Computed values

## m-zirconium dioxide, complex of Ca on the Zr site and a missing O atom, charge -2, on the O site with 3 Zr at 2.05 to 2.16 Å, atom: Zr with 6 O at 2.05 to 2.33 Å, 2.0 Å from the defect
PBEsol ΔSCF on r2SCAN geometries results
remark: such values missed their lab check, which had only other elements
Zr 3d core-level shift relative to the perfect crystal: -1.40 eV

## ordered Hf0.5Zr0.5O2 [#7], complex of Al on the Hf site and La on the Zr site, polar orthorhombic phase, Hf and Zr in alternate (001) planes, charge -2, atom: Zr with 7 O at 1.99 to 2.32 Å, 3.8 Å from the defect
HSE06 ΔSCF on r2SCAN geometries results
remark: such values missed their lab check, which had only other elements
Zr 3d core-level shift relative to the perfect crystal: -0.58 eV

## bilayer of a-ZrO2 on top of a-Al2O3, Zr atom (bonded to 6 O at 2.03 to 2.31 Å; 2.5 Å from the defect's centre; 4.1 Å into the amorphous ZrO2 from the interface) at an O vacancy (charge +1; spin moment 1 μB; 5.6 Å into the amorphous ZrO2 from the interface) in a stack
r2SCAN ΔSCF on HSE06 geometries results
remark: atoms' shifts narrowly missed their lab check; one small model of the interface; the mean of any spin-split line; includes a wider rearrangement of the stack
Zr 3d core-level shift relative to the same atom in the defect-free structure: -1.16 eV

## orthorhombic Hf0.5Zr0.5O2(100) on amorphous SiO2, Zr atom (bonded to 6 O at 2.07 to 2.28 Å; 2.2 Å from the defect's centre; 4.0 Å into the orthorhombic Hf0.5Zr0.5O2 from the interface) at an O vacancy (charge +1; spin moment 1 μB; 4.5 Å into the orthorhombic Hf0.5Zr0.5O2 from the interface) in a stack
r2SCAN ΔSCF on HSE06 geometries results
remark: atoms' shifts narrowly missed their lab check; one small model of the interface; the alloy is an ordered stand-in; the mean of any spin-split line; includes a move of the unpaired electrons, which photoemission may not show
zirconium 3d binding-energy shift relative to the mean line inside defect-free orthorhombic Hf0.5Zr0.5O2: -0.57 eV

## zircon (ZrSiO4), complex of a missing Zr atom and H at an interstitial site, charge -1, atom: Zr with 7 O at 1.98 to 2.24 Å, 3.6 Å from the defect
PBEsol ΔSCF on r2SCAN geometries results
remark: such values missed their lab check, which had only other elements
Zr 3d core-level shift relative to the perfect crystal: -0.44 eV

## TiN(111)/orthorhombic Hf0.5Zr0.5O2/TiN(111) stack with 5.6 additional O atoms per nm², Zr atom (bonded to 6 O at 2.06 to 2.34 Å and 1 H at 2.27 Å; bonded to the added H; 2.8 Å into the orthorhombic Hf0.5Zr0.5O2 from the electrode's outer plane that the polarization points away from) at H on O's site (1.2 Å outside the electrode's outer plane that the polarization points away from) in a stack
PBEsol ΔSCF on r2SCAN geometries results
remark: atoms' shifts narrowly missed their lab check; one small model of the interface; the oxide has a head-to-head domain wall; without the defect, a final state screened by an electron from the metal, up to 1 eV under the poorly screened one; a final state screened by an electron from the metal, up to 1 eV under the poorly screened one
Zr 3d core-level shift relative to the same atom in the defect-free structure: -0.38 eV
initial-state contribution to the Zr 3d core-level shift relative to the same atom without the defect: -0.11 eV
final-state contribution to the Zr 3d core-level shift relative to the same atom without the defect: -0.27 eV

## ZrO2-on-SiO2 dielectric stack on the (001) surface of silicon, Zr atom (bonded to 1 H at 1.83 Å and 4 O at 1.97 to 2.18 Å; bonded to the added H; 1.1 Å into the amorphous SiO2 from the SiO2/ZrO2 interface nearest the channel's upper face) at interstitial H (charge -1; 2.7 Å into the amorphous SiO2 from the SiO2/ZrO2 interface nearest the channel's upper face) in a stack
PBEsol ΔSCF on HSE06 geometries results
remark: atoms' shifts narrowly missed their lab check; one small model of the interface; a final state kept from drawing electrons into an empty level; includes this model's interface dipole
zirconium 3d binding energy minus its average over the interior of the amorphous ZrO2 lacking the defect: -0.17 eV
initial-state contribution to the Zr 3d core-level shift relative to the mean line position inside defect-free amorphous ZrO2: -0.47 eV
Zr 3d binding energy shift arising from final-state effects, relative to the average line inside the amorphous ZrO2 in the absence of the defect: 0.30 eV

## beta-Ga2O3 [C2/m], Zr on Ga's site next to interstitial O, charge +1, on the Ga site with 6 O at 1.94 to 2.07 Å and the O site with 3 Ga at 1.84 to 1.94 Å, atom: Zr with 7 O at 2.04 to 2.21 Å, part of the defect
r2SCAN ΔSCF results
remark: such values missed their lab check, which had only other elements
Zr 3d BE shift referenced to the zirconium-on-gallium defect with charge +1: -0.07 eV
Zr 3d initial-state CLS vs. Zr_Ga (q = +1): -0.01 eV
final-state contribution to the Zr 3d core-level shift relative to Zr on the Ga site in charge state +1: -0.06 eV

## alpha-aluminum oxide [#167], complex of Ca on the Al site and Zr on the Al site, charge 0, atom: Zr with 6 O at 2.02 to 2.08 Å, part of the defect
HSE06 ΔSCF on r2SCAN geometries results
remark: such values missed their lab check, which had only other elements
Zr 3d BE shift referenced to the zirconium-on-aluminum defect with charge +1: -0.67 eV

## cubic scandia, Zr on the Sc site, charge -1, on the Sc site with 6 O at 2.08 to 2.16 Å, atom: Zr with 6 O at 2.07 to 2.35 Å, part of the defect
PBEsol ΔSCF on r2SCAN geometries results
remark: such values missed their lab check, which had only other elements
Zr 3d BE shift referenced to the zirconium-on-scandium defect with charge +1: -1.65 eV

## orthorhombic Hf0.5Zr0.5O2 sandwiched between W(001) electrodes with 6.0 additional O atoms/nm², Zr atom (bonded to 6 O at 2.03 to 2.25 Å and 1 F at 2.09 Å; bonded to the added F; 3.2 Å into the orthorhombic Hf0.5Zr0.5O2 from the electrode's outer plane that the polarization points towards) at interstitial F (2.5 Å into the orthorhombic Hf0.5Zr0.5O2 from the electrode's outer plane that the polarization points towards) in a stack
r2SCAN ΔSCF results
remark: atoms' shifts narrowly missed their lab check; one small model of the interface; the stack has a lower, rebuilt form; includes a wider rearrangement of the stack; without the defect, a final state screened by an electron from the metal, up to 1 eV under the poorly screened one; a final state screened by an electron from the metal, up to 1 eV under the poorly screened one
Zr 3d core-level shift relative to the same atom in the defect-free structure: 0.17 eV

## m-ZrO2(010) with TiN(001) top and bottom electrodes and 5.5 additional O atoms per nm², Zr atom (bonded to 6 O at 2.07 to 2.33 Å and 1 N at 2.35 Å; bonded to the added N; 3.0 Å into the monoclinic ZrO2(010) from the electrode's outer plane) at N on O's site (0.7 Å outside the electrode's outer plane) in a stack
r2SCAN ΔSCF results
remark: atoms' shifts narrowly missed their lab check; one small model of the interface; includes a wider rearrangement of the stack; atoms move off their sites; without the defect, a final state screened by an electron from the metal, up to 1 eV under the poorly screened one; a final state screened by an electron from the metal, up to 1 eV under the poorly screened one
Zr 3d core-level shift relative to the same atom in the defect-free structure: 0.10 eV